Computed values

crystal; symmetry; system; theory; DOS near EF (about ±0.4 eV) [states/eV per atom]
Au3Pd; Pmm2; -; DFT (r2SCAN); 0.340
ZrHf3CN2; R3m; point defect O_N (next to 6 Hf), 1 in 8; r2SCAN+rVV10; 0.441
In3Ti4Hf2; C2/m; neutral point defect O_i, 27-atom cell; hybrid DFT (HSE06); 0.525
Mo3NbTa2; P4/mmm; neutral point defect Mo_Ta, 24-atom cell; N12; 0.697